DFT results

Task: estimate the r2SCAN+rVV10 result for La5As4Se (space group I4/mmm).
Answer: cell volume per atom 29 Å^3/atom

Q: What does r²SCAN give for Sr2RhC2 (space group P-3m1)?
A: The reflectivity for light of wavelength 450 nm is 36 %, the reflectivity for light of wavelength 550 nm is 46 %, the reflectivity for light of wavelength 633 nm is 33 % and the reflectivity for light of wavelength 650 nm is 32 %.

Task: estimate the r²SCAN result for CaPd4In6 (space group P-6m2).
Answer: 400–700 nm absorption cross section per volume of a sphere in water in the small-particle limit 23 μm²/μm³ and 700–1350 nm absorption cross section per volume of a sphere in water in the small-particle limit 3.2 μm²/μm³

Q: What does r2SCAN shifted to the HSE06 gap give for NaPuF4 (space group P4/mmm)?
A: The long-wavelength index of refraction is 1.52, the ε_inf is 2.32, the index of refraction at 589 nm is 1.53, the Δn(λ → ∞) is 0.024, the birefringence (λ = 589 nm) is 0.028 and the Abbe number is 63.
Measurements on NaPuF4 (phase not stated) find a refractive index of 1.523 (least principal value).

Task: estimate the HSE06 result for CsRbSeO3 (space group P-3m1).
Answer: calculated lowest direct bandgap 5.75 eV and calculated band gap in the presence of spin-orbit coupling 5.56 eV

Task: estimate the r²SCAN result for CuMnPtS4 (space group Imma).
Answer: (ρλ)_max (worst transport axis) 313 ×10⁻¹⁶ Ω m²

Task: estimate the r2SCAN+rVV10 result for FrHBr2 (space group C2/c).
Answer: H 1s orbital occupancy per atom 0.6, hydrogen 1s band centre (filled states only, valence band top at zero) -4.36 eV, Br 4p orbital occupancy per atom 5.5 and bromine 4p band centre (filled states only, valence band top at zero) -0.72 eV

Q: What does r²SCAN give for LaY2Ag2Al7 (space group R-3m)?
A: The reflectivity for light of wavelength 450 nm is 56 %, the reflectivity for light of wavelength 550 nm is 59 %, the reflectivity for light of wavelength 633 nm is 59 % and the reflectivity for light of wavelength 650 nm is 60 %.

Task: estimate the r²SCAN result for Pd6ScO8 (space group Fm-3m).
Answer: E_form -1.1 eV/atom

Q: What does HSE06 give for PaPuS4 (space group P4/mmm)?
A: The calculated band gap is 0.9 eV.

Q: What does r²SCAN give for Pd6AlBi (space group P4/mmm)?
A: The Bi 6p orbital occupancy per atom is 2.9 and the mean energy of the filled bismuth 6p states measured from the Fermi level is -4.61 eV.

Task: estimate the r2SCAN+rVV10 result for CsLa2CuTeS3 (space group Cmcm).
Answer: electric field gradient V_zz at Te -2.46 ×10²¹ V/m² and EFG asymmetry (Te) 0.23

Q: What does r²SCAN give for BaYNi2P2 (space group P-3m1)?
A: The 400–700 nm absorption cross section per volume of a sphere in water in the small-particle limit is 26 μm²/μm³ and the 700–1350 nm absorption cross section per volume of a sphere in water in the small-particle limit is 7.5 μm²/μm³.

Task: estimate the r²SCAN result for Y3AuZn (space group Cmcm).
Answer: Fermi-level density of states g(E_F) in the presence of SOC 0.66 per eV per atom

Task: estimate the r²SCAN result for ScPtZn2 (space group Fm-3m).
Answer: bulk elastic modulus 141 GPa

Q: What does r²SCAN give for La2IrSi2 (space group C2/m)?
A: The (ρλ)_max (worst transport axis) is 32.4 ×10⁻¹⁶ Ω m².